an interstitial N2 molecule in amorphous In-Ga oxide (In:Ga = 3:1), mean over sites beside voids, Fermi level at the conduction band minimum, against N2 gas by HISS (remark: a learned potential made the glass; not checked against measurements; without dispersion) -> ΔEf (charge 0) 1.59 eV
I substituting for one Ru atom in the first layer of the Ru(0001) surface, I relaxes off the site by BEEF-vdW on rescaled rev-vdW-DF2 geometries (remark: the same calculation in rev-vdW-DF2 missed its lab check on pure metals) -> energy to replace one ruthenium atom with iodine, referred to gaseous HI less half a molecule of H2 and to solid ruthenium -0.87 eV, segregation energy ΔE_seg referenced to a like site 4.2 Å beneath the surface (negative values favour this site) -4.52 eV
beta-gallium oxide, C interstitial, net spin 0 μB at charge 0 and 1 μB at charge -1, in a metastable form at charge 0 by r²SCAN (remark: a lower electronic state was found; the host also self-traps holes; such energies were too low in their lab check) -> Eem^vert (h⁺ capture, initial q = -1) 1.16 eV
the reaction CHCO* → CH* + CO* on Rh(111) by rev-vdW-DF2 -> transition-state C–C bond length for the bond being broken 1.59 Å, imaginary frequency of the transition state (magnitude, rigid slab) 171 1/cm, q_Bader(ads) at the TS -0.51 e, zero-point energy contribution to the forward activation barrier -0.06 eV
initially bare monoclinic ZrO2(-111), after adsorbing 3.0 HBr per nm², 1.33 nm² cell by rev-vdW-DF2//r²SCAN+rVV10 (remark: a rebuilt layer, which a real surface needn't reach) -> change in the vacuum level from the unmodified surface, with potentials aligned deep in the slab 0.44 eV
AlHF2(a) → AlF2(a) + H(a) on the Al-terminated (110) face of Al3Ta by rev-vdW-DF2 -> breaking Al-H bond distance at the TS 2.64 Å, imaginary frequency of the transition state (magnitude, rigid slab) 373 1/cm, q_Bader(ads) at the TS -1.15 e, zero-point energy contribution to the forward activation barrier -0.05 eV
NiAs-type lanthanum monoiodide, r2SCAN structure by r²SCAN + Boltzmann transport with a constant mean free path (remark: not checked against measurements; the structure isn't fully relaxed; without dispersion, so weakly bound layers or chains may lie too far apart) -> transverse orbital magnetoresistance Δρ/ρ at Bλ = 100 T nm (averaged over three axes) 3.6 %, transverse orbital magnetoresistance Δρ/ρ at Bλ = 1000 T nm (averaged over three axes) 130 %, orbital contribution to the longitudinal magnetoresistance at Bλ = 100 T nm, averaged over x, y and z 1.2 %, orbital contribution to the longitudinal magnetoresistance at Bλ = 1000 T nm, averaged over x, y and z 19 %
amorphous InGaZnO_x (In/Ga/Zn molar ratio 1/1/2), O atom (bonded to 1 In, 1 Ga and 1 Zn at 1.82 to 2.11 Å), defect-free, quenched sample 5 by r²SCAN with semicore states (remark: such values missed their lab check; a learned potential made the glass) -> C_Q(¹⁷O) 4.50 MHz
InGaZnO4 (IGZO) (P2/m, No. 10), substitutional Sb impurity at the Ga site, with its cations ordered, net spin 0 μB at charge +2 and 1 μB at charge +1 by DD-r²SCAN (remark: one charge is never the lowest (negative U); such values missed their lab check) -> E_rel (q = +2, from the q = +1 geometry) 1.52 eV, S (q = +2, from the q = +1 geometry) 47, effective phonon energy at charge +2, +2/+1 configuration coordinate 29 meV, effective phonon energy at charge +1, +2/+1 configuration coordinate 26 meV, PL FWHM (0 K, hole capture, initial charge +1) 0.55 eV
amorphous InGaZnO_x (In/Ga/Zn molar ratio 3/1/1), In atom (bonded to 5 O; 2.97 Å from the defect) at interstitial H (charge +1; as a hydroxyl; nearest metals Zn at 2.5 Å, In at 2.7 Å, Zn at 2.7 Å, In at 2.8 Å and Zn at 2.8 Å) by r²SCAN (remark: not checked against measurements; a learned potential made the glass; without the cell's charged background, about 0.2 eV higher per unit of positive charge; with the core hole its sign may differ) -> initial-state ΔBE(In 1s) vs. the In mean in the defect-free film 0.34 eV, In 1s binding energy shift without final-state effects, relative to the same atom in the absence of the defect 0.26 eV
sinoite (disilicon dinitride oxide), substitutional Zr impurity at the Si site, in the growth that favours it most, with chemical potentials relative to the elements of -1.95 eV for Zr and -0.03 eV for Si by r²SCAN with HSE06 band edges (remark: not converged with the cell's size; an unsure finite-size correction; not checked against measurements) -> E_f(q = -3, EF = E_VBM) 20.14 eV, E_f(q = -4, EF = E_VBM) 27.39 eV
an adatom of O on free-standing monolayer 1T-PtS2 by dielectric-dependent range-separated hybrid r²SCAN (remark: such values missed their lab check) -> transition level ε(+/0) measured from the VBM 0.11 eV, transition level ε(+/0) measured down from the CBM 3.05 eV, ε(+1/0) vs. vacuum -7.16 eV
N interstitial inside the layer of free-standing monolayer 2H-MoTe2 by r²SCAN+rVV10 (remark: the same atoms are lower as another defect; not checked against measurements) -> binding energy of the free neutral atom to the sheet (positive if bound) 2.80 eV
Si3N4 (P63/m), β-Si3N4-type structure, in shear on (01-10) along [2-1-10], other stresses relaxed by r²SCAN -> strain along the plane normal under 19.2% shear 0.1 %, strain along the plane normal under 20.1% shear -0.1 %
non-crystalline silicon oxycarbide containing 9 atom % C but no H (simulation cell Si42C10O64), reaction Si-C + H2 → Si-H + H-C of one molecule with one Si-C bond, at one 1.89 Å bond picked as typical, with the attacked Si bonded to 3 O and 1 C, and the leaving C to 4 Si at angles of 107°, 114° and 117° to the bond, at the transition state by r²SCAN+rVV10 (remark: the glass is a bond-switching model; other bonds change too) -> Bader charge on Si at the site of attack 3.16 e, QTAIM charge of the leaving C atom -2.44 e, atoms-in-molecules (AIM) net charge of the molecule's attacking hydrogen -0.48 e, AIM charge on the hydrogen atom being transferred 0.11 e
polar orthorhombic (Pca21) HfO2 with Yb on 6.25% of the cation sites and compensating vacancies on 1.56% of the O sites, stress-free, one quasi-random Hf30Yb2O63 cell by r²SCAN+rVV10 -> mean Bader net atomic charge on ytterbium 2.20 e, mean Bader net atomic charge on hafnium 2.73 e, mean Bader net atomic charge on oxygen -1.37 e
V_O + S near the interface of a-HfO2 on a-InGaZnO4, 0.8 Å into the amorphous InGaZnO4 from interface 1 by HSE06 (remark: one site in one model) -> net spin moment, q = +3 1 μB, shortest bond length of the S atom, to O, charge state +3 1.605 Å, net atomic charge on the S atom from IAO population analysis, charge state +3 0.39 e, peak single-atom spin from Hirshfeld population analysis, on S, in the +3 charge state 0.52 μB
am-SiO2 with a surface OH concentration of 4.1 per nm², C atom (in a molecule with no bond to the surface; bonded to 2 H and 2 C; 1.3 Å below the adsorbate-free surface's top heavy atom) of intact adsorbed BuSH, coverage 0.69 per nm² by r²SCAN+rVV10 (remark: one small patch, and a learned potential made the glass; the surface is metastable, as it has a lower form) -> d(C–H) 1.09 Å, r(C-C) 1.52 Å
amorphous InGaZnO_x (In/Ga/Zn molar ratio 1/3/6), O atom (bonded to 1 Ga and 3 Zn; 2.81 Å from the defect) at interstitial H (charge -1; as a hydroxyl; nearest metals Ga at 2.4 Å, Zn at 2.5 Å, Zn at 2.6 Å, Zn at 2.7 Å and Ga at 2.9 Å) by r²SCAN (remark: such values missed their lab check; a learned potential made the glass; metals trap two of the electrons, and in HSE06 such forms are almost never as stable as charge +1; includes a lasting rearrangement of the glass) -> C_Q(¹⁷O) 2.00 MHz, asymmetry parameter of the nuclear quadrupole interaction 0.60
B-niobium pentoxide (C2/c, No. 15), Na interstitial by HSE06 (remark: a lower state may be missing; a less sure level; may be too deep; the host's gap is unsure; this method missed its lab check) -> transition level ε(+/0) measured from the VBM 4.00 eV, transition level ε(+/0) measured down from the CBM 0.17 eV
reactant complex of the gas-phase reaction Ru(C2H5)Cp(CO)2 + SiF(OSiH3)3 → RuCpF(CO)2 + Si(OSiH3)3(CH2CH3), singlet; second reactant: a molecular model of a fluoride; surface modeled: silica by ωB97X-D3(BJ) -> Ru-C bond length (bond that breaks during the reaction) 2.13 Å, Mayer bond order of the Ru–C bond broken in the reaction 0.93, Si-F bond length (bond that breaks during the reaction) 1.59 Å, Mayer bond order of the Si–F bond broken in the reaction 1.17, separation of the ruthenium and fluorine atoms between which the reaction forms a bond 4.24 Å, MBO(Ru–F) for the bond formed during the reaction 0.00
Cu(100) + 3.9 Br/nm² (adsorbed on the bare surface), 1.01 nm² cell by r²SCAN+rVV10 -> number of broken back bonds per cell 0.0
CHCHCH2O adsorbed on Co(0001) by r²SCAN+rVV10//rev-vdW-DF2 (remark: the same calculation in rev-vdW-DF2 missed its lab check) -> E_form (ref. CH4(g), H2O(g), H2(g)) 3.34 eV
Zr(OH) + O⁺ dissociation channel of isolated ZrO(OH)⁺ by ωB97M-V//ωB97X-D3(BJ) (remark: not checked against measurements) -> fragmentation energy at 0 K 14.69 eV